First-principles data

SiHCl2 adsorbed on Si-terminated Mo3Si(110) precovered with 3.0 CO per nm², 1.35 nm² cell by rev-vdW-DF2 → shortest bond from adsorbate Si to surface Mo 2.48 Å, shortest bond from adsorbate Si to surface Si 2.73 Å, shortest bond from adsorbate H to surface Mo 1.86 Å, longest Cl-Si bond length within the adsorbate 2.12 Å, Si-H bond length within the adsorbate 1.69 Å